DFT results

crystal, space group, system, method, remark, result
hexagonal sodium bismuthide, P6₃/mmc, -, DFT (r2SCAN), without LO-TO splitting, highest optical phonon frequency at Γ 194 cm-1
B7N6P, I-4m2, +1.5% biaxial strain in the (001) plane, DFT (PBEsol), -, a-axis length 2.676 Å; c lattice constant 26.17 Å; density 3.380 g/cm³; nearest-neighbor distance averaged over all atoms 1.617 Å; shortest B–neighbor distance in the first coordination shell 1.594 Å; distance from boron to the furthest atom in its first coordination sphere 1.602 Å